Q: What does LAK give for WMo3STe7 in Pm (+6.75% shear strain between [010] and [001])?
A: The electronic density of states near the Fermi level (within about 0.4 eV) is 0.254 states/eV per atom.

Q: What does PBEsol give for RuCuAl2 in Cmmm, orthorhombic (-1.5% equibiaxial strain in (100), other strain components zero)?
A: The electronic density of states near the Fermi level (within about 0.4 eV) is 0.302 states/eV per atom and the mean in-plane normal stress in the tension-positive convention is -6.265 GPa.

Task: estimate the rev-vdW-DF2 result for ordered HfS1.25Te0.75 in Pm, monoclinic ([010] axis strained uniaxially by +1.5%).
Answer: electronic density of states near the Fermi level (within about 0.4 eV) 0.126 states/eV per atom

Task: estimate the r2SCAN result for ordered W0.75Mo0.25Si2 in P2/m, monoclinic (+1.5% (010) biaxial strain).
Answer: electronic density of states near the Fermi level (within about 0.4 eV) 0.107 states/eV per atom, ΔE vs. the undeformed cell 10.67 meV/atom and mean in-plane normal stress in the tension-positive convention 8.234 GPa